Cs2TaSBr5 [I4mm] was studied in GGA-PBEsol, where its stiffness matrix element C33 equals 16.50 GPa, its stiffness matrix element C44 equals 6.94 GPa, its ν (Hill average) equals 0.272, its vL (polycrystal) equals 2.015 km s⁻¹, its polycrystalline transverse sound velocity equals 1.127 km s⁻¹ and its Debye temperature from elastic constants equals 116.1 K.
PbCaS₂ [R3̄m, no. 166] was studied in GGA-PBEsol, where its frequency of the lowest Γ-point optical mode (negative values denote imaginary frequencies) equals 76.37 cm^-1, its average high-frequency dielectric constant equals 7.727 and its directionally averaged long-wavelength refractive index equals 2.780.